{"formula": "MgHgSeTe (11-20) surface", "sg": "R3m, rhombohedral", "case": "8.9 Å thick film", "xc": "WC", "electron affinity [eV]": 4.0}
{"formula": "WSiC2", "sg": "P63mc", "xc": "PET-OMAD-S (machine-learned potential)", "formation energy [eV per atom]": 0.3}
{"formula": "Zr2CN", "sg": "P4/mmm", "case": "(110) surface, 13.8 Å film", "xc": "DFT-LDA", "work function [eV]": 3.3}
{"formula": "Cu3Au-type MnNi3 (111) surface", "case": "6.1 Å thick film", "xc": "MACE-MPA-0 (machine-learned potential)", "surface energy [J/m²]": 2.1}
{"formula": "Mg3P2", "sg": "Pn-3m", "xc": "PBE0@PBE", "calculated band gap [eV]": 2.4, "measured": "Mg3P2 (Ia-3): band gap 1.6 eV (approximate value)"}
{"formula": "ordered Mg0.5Zn0.5Te", "sg": "R3m, rhombohedral", "case": "Al on the Zn site (site 1 of 2), 1 of 8 replaced", "xc": "DFT (PBEsol)", "substitution energy [eV]": 1.0}
{"formula": "CoGe (110) surface", "sg": "Pm-3m, cubic", "case": "6.1 Å thick film", "xc": "AM05", "density of states within about 0.2 eV of the Fermi level [states/eV per atom]": 0.842, "largest spin moment on one atom [μB]": 0.000}
{"formula": "ordered CdS0.75Se0.25", "sg": "Pmm2, orthorhombic", "case": "neutral vacancy on the Cd sublattice (next to 4 S), cell size N_atoms = 32", "xc": "DFT (PBE)", "remark": "doubtful: the moment doesn't fit the electron count, so bands are partly filled on this k-mesh", "calculated widest gap near the Fermi level [eV]": 1.021, "calculated gap between filled and empty levels [eV]": 0.000}
{"formula": "Zn3TeO6", "sg": "R3, rhombohedral", "case": "neutral vacancy on the Te sublattice, 40-atom cell, chemical potentials of the pure elements", "xc": "DFT (PBE)", "remark": "doubtful: it includes the strain energy of another functional's geometry", "formation energy [eV]": 11.2}
{"formula": "Al2InGa3N3P3", "sg": "P31m, trigonal", "case": "neutral vacancy on the P sublattice (next to 1 Al and 3 Ga), 36-atom cell, chemical potentials of the pure elements", "xc": "DFT (PBEsol)", "formation energy [eV]": 1.3}
{"formula": "In2Ga2AlSb5", "sg": "R3m, rhombohedral", "case": "Cd on the Al site, 1 of 4 replaced", "xc": "r2SCAN meta-GGA", "lattice constant a [Å]": 4.464, "lattice constant c [Å]": 55.06, "mean distance from the doped site to its 4 nearest neighbours [Å]": 2.783, "change in volume per atom [%]": 0.485}
{"formula": "In3Al2As4Sb", "sg": "R3m", "case": "(11-20) surface, 8.6 Å film", "xc": "PBE+D3", "remark": "doubtful: it includes the strain energy of another functional's geometry", "surface energy [J/m²]": 0.6}
{"formula": "NbSnS3Se", "sg": "Cm, monoclinic", "case": "freestanding sheet, 1L", "xc": "r²SCAN+D3(BJ)", "work function [eV]": 5.6}
{"formula": "2H-Si0.5Ge0.5 (11-20) surface", "case": "hydrogen-terminated film, 11.9 Å thick", "xc": "HSE06@PBE", "calculated band gap [eV]": 1.7, "measured": "Si0.5Ge0.5 (alloy, amorphous): optical gap 1.45 eV (film, hydrogenated a-Si,Ge:H, about 50 at.% Ge, glow discharge, Tauc plot)"}
{"formula": "PdPtAs4", "sg": "P21/c", "xc": "DFT (PBEsol)", "calculated band gap [eV]": 0.0}
{"formula": "KLiTe", "sg": "P4/nmm, tetragonal", "case": "with -1% equibiaxial strain applied parallel to (001)", "xc": "PBE0@PBE", "calculated widest gap near the Fermi level [eV]": 3.837, "calculated gap between filled and empty levels [eV]": 3.837}
{"formula": "Pb3CdTe4", "sg": "R-3m", "case": "In substituting for Cd, 1 in 4", "xc": "DFT (PBEsol)", "substitution energy [eV]": 0.2}
{"formula": "Ni3Al4 (001) surface", "sg": "C2/m, monoclinic", "case": "9.1 Å thick film", "xc": "AM05", "density of states within about 0.2 eV of the Fermi level [states/eV per atom]": 0.537}
{"formula": "BiSbSeTe2", "sg": "Pm", "case": "sheet, 2 layers", "xc": "HSE06@PBE", "remark": "doubtful", "electron affinity [eV]": 4.3}
{"formula": "NaLiSb2Se4", "sg": "Cm", "case": "Cd substituting for Li, 1 in 4", "xc": "DFT (PBEsol)", "lattice constant a [Å]": 5.767, "lattice constant b [Å]": 5.759, "lattice constant c [Å]": 11.67, "mean distance from the doped site to its 6 nearest neighbours [Å]": 2.848, "change in volume per atom [%]": 0.080}
{"formula": "ordered Hg0.8Zn0.2Se (11-20) surface", "sg": "R3m, rhombohedral", "case": "4.3 Å thick film", "xc": "RPBE", "ionization energy [eV]": 5.2}
{"formula": "ScTaGe4", "sg": "F222", "xc": "DFT (PBEsol)", "remark": "without LO-TO splitting", "highest zone-center phonon [cm⁻¹]": 326}
{"formula": "ordered Hf0.5Zr0.5O2 (001) surface", "sg": "P2_1, monoclinic", "case": "15.6 Å thick film", "xc": "DFT (PBE)", "remark": "doubtful: it includes the strain energy of another functional's geometry", "surface energy [J/m²]": 2.2}
{"formula": "rock salt KCl", "case": "Se on the Cl site, 1 of 16 replaced", "xc": "DFT (PBE)", "lattice constant a [Å]": 6.413, "mean distance from the doped site to its 6 nearest neighbours [Å]": 3.300, "change in volume per atom [%]": 1.480}